compound & symmetry & functional & 248 nm birefringence with the HSE06 hybrid functional (if the photon energy is less than the direct gap) & n at 248 nm (HSE06, for ħω < direct E$_g$) \\
\hline
Mg3NiO4 & Pm-3m & HSE06 with independent particles, at 248 nm & 0.000 & 2.07 \\